{"formula": "Sr4Pt4InGaSn6", "sg": "P1", "xc": "DFT-r2SCAN", "density of states within about 0.4 eV of the Fermi level [states/eV per atom]": 0.336}
{"formula": "ZnLaSn", "sg": "I4/mmm", "xc": "DFT-r2SCAN", "remark": "doubtful", "density of states within about 0.4 eV of the Fermi level [states/eV per atom]": 0.513}
{"formula": "Zr2MnZn", "sg": "P4/mmm", "xc": "MS-PBEl", "density of states within about 0.4 eV of the Fermi level [states/eV per atom]": 0.746}
{"formula": "Pt2AuAg3", "sg": "P-3m1", "xc": "DFT-HSE06", "density of states within about 0.4 eV of the Fermi level [states/eV per atom]": 0.289}
{"formula": "Ge3C4", "sg": "Cm", "case": "phosphorus replacing germanium (PGe) (site 4 of 6), sublattice concentration 1/18", "xc": "HSE12s", "density of states within about 0.4 eV of the Fermi level [states/eV per atom]": 0.125}
{"formula": "MoCo2Ni", "sg": "I4/mmm", "case": "neutral vacant nickel site (VNi), 32-atom host supercell", "xc": "DFT-r2SCAN", "density of states within about 0.4 eV of the Fermi level [states/eV per atom]": 1.097}
{"formula": "TaNbMo2C3", "sg": "R3m", "xc": "DFT-PBEsol", "density of states within about 0.4 eV of the Fermi level [states/eV per atom]": 0.499}
{"formula": "Pt5Se7STe2", "sg": "P-1", "case": "far pair", "xc": "rVV10", "density of states within about 0.4 eV of the Fermi level [states/eV per atom]": 0.330, "interaction energy of the pair (negative for attraction) [eV]": -0.003}
{"formula": "VHf4TaC6", "sg": "P1", "xc": "DFT-r2SCAN", "density of states within about 0.4 eV of the Fermi level [states/eV per atom]": 0.302}
{"formula": "Zr4InN2", "sg": "Cmcm", "case": "neutral N vacancy, 28-atom cell", "xc": "r²SCAN+SOC", "density of states within about 0.4 eV of the Fermi level [states/eV per atom]": 0.445}
{"formula": "ScHfPd6", "sg": "P4/mmm", "xc": "DFT-PBEsol", "density of states within about 0.4 eV of the Fermi level [states/eV per atom]": 0.465}
{"formula": "LiNi2P2", "sg": "I4/mmm", "xc": "optB86b-vdW", "density of states within about 0.4 eV of the Fermi level [states/eV per atom]": 0.511}
{"formula": "MgZr2N3", "sg": "Pnma", "case": "copper replacing magnesium (CuMg), sublattice concentration 1/8", "xc": "r²SCAN+rVV10", "density of states within about 0.4 eV of the Fermi level [states/eV per atom]": 0.157}
{"formula": "L12 VCo3", "case": "rhenium replacing vanadium (Re_V), sublattice concentration 1/8", "xc": "rev-vdW-DF2", "density of states within about 0.4 eV of the Fermi level [states/eV per atom]": 0.973}
{"formula": "Y2Pt4Ga3Si", "sg": "C222", "case": "indium replacing gallium (InGa) (4-fold site), sublattice concentration 1/9", "xc": "DFT-PBEsol", "remark": "doubtful: it relaxed to a cell whose proportions differ from the given one's by over 8%", "density of states within about 0.4 eV of the Fermi level [states/eV per atom]": 0.439}
{"formula": "Mg2Rh5B2Ge", "sg": "P4/mbm", "case": "Zn substituting for Mg, 12.5% Zn", "xc": "optB88-vdW", "density of states within about 0.4 eV of the Fermi level [states/eV per atom]": 0.228}